[DFT-PBEsol] SnGe₇Si₄ (P3m1, trigonal): G_Hill = 44.62 GPa, E_VRH = 111.1 GPa, elastic tensor component C11 = 134.1 GPa, elastic tensor component C12 = 44.09 GPa, elastic tensor component C13 = 33.48 GPa
[PET-OMAD-S (machine-learned potential)] Li2ZrRh4Bi (R-3m): G_Hill = 55.64 GPa, E_VRH = 148.1 GPa, elastic tensor component C11 = 226.1 GPa, elastic tensor component C12 = 110.4 GPa, elastic tensor component C13 = 99.26 GPa, elastic tensor component C33 = 240.2 GPa
[PET-OMat-S+D3(BJ) (machine-learned potential)] Cd3ZnSeS3 (Pmm2): G_Hill = 18.80 GPa, E_VRH = 51.03 GPa, ΔE_mix vs. Pmm2 Cd₃ZnSe₄ and Pmm2 Cd₃ZnS₄ = 1.403 meV/atom
[DFT-PBEsol] ordered Ge₁.₅Si₁.₅N₄ (R3, rhombohedral): G_Hill = 121.1 GPa, E_VRH = 308.8 GPa, elastic tensor component C11 = 423.5 GPa, elastic tensor component C12 = 144.9 GPa
[SevenNet-l3i5 (machine-learned potential)] V4Co2Ni2SiGe3 (Fmm2): G_Hill = 35.37 GPa, E_VRH = 100.5 GPa, ω_max(Γ) of the simulation cell = 366.5 1/cm, ΔE_mix vs. P4̄m2 V₂CoNiSi₂ and P4̄m2 V₂CoNiGe₂ = 4.091 meV/atom, Poisson's ratio (Voigt–Reuss–Hill average) = 0.421, longitudinal acoustic velocity (polycrystalline average) = 6.187 km s⁻¹
[PET-MAD-S 1.6+D3(BJ) (machine-learned potential)] CuAu-ordered In₀.₅Ga₀.₅P: G_Hill = 39.52 GPa, E_VRH = 100.7 GPa, ΔE_mix vs. F4̄3m InP and F4̄3m GaP = 26.55 meV/atom, Poisson's ratio (Voigt–Reuss–Hill average) = 0.274, longitudinal acoustic velocity (polycrystalline average) = 5.287 km s⁻¹, transverse sound velocity vt of the polycrystalline aggregate = 2.950 km s⁻¹
[PET-MAD-S 1.6 (machine-learned potential)] WNb (Pm3̄m, cubic): G_Hill = 57.45 GPa, E_VRH = 154.2 GPa, ΔE_mix vs. Im3̄m Nb and Im3̄m W = -11.43 meV/atom, Poisson's ratio (Voigt–Reuss–Hill average) = 0.342, longitudinal acoustic velocity (polycrystalline average) = 4.212 km s⁻¹, transverse sound velocity vt of the polycrystalline aggregate = 2.064 km s⁻¹
[PET-OMat-S (machine-learned potential)] ordered Li₂Ga₂AlSn₀.₅Ge₀.₅ (Cm, monoclinic): G_Hill = 18.70 GPa, E_VRH = 49.16 GPa, ω_max(Γ) of the simulation cell = 304.8 1/cm, ΔE_mix vs. P1 Li₂Ga₂AlGe and P1 Li₂Ga₂AlSn = 3.954 meV/atom, Poisson's ratio (Voigt–Reuss–Hill average) = 0.315, longitudinal acoustic velocity (polycrystalline average) = 4.126 km s⁻¹